Simulation summary

Hf<sub>3</sub>Fe<sub>2</sub>Ir in #123 by r2SCAN -> states at the Fermi level per eV per atom of its element (Hf 5d) 0.28, states at the Fermi level per eV per atom of its element (Fe 3d) 0.42, states at the Fermi level per eV per atom of its element (Ir 5d) 0.27